strained cells' stresses (r2SCAN) gives trigonal N3ScY2 (P-3m1) a longitudinal (P-wave) modulus fed into AMSET of 359 GPa.
r2SCAN+rVV10 predicts that orthorhombic Cs2Cu2Te4Ti (C222) has an average volume per atom of 32 Å³ per atom.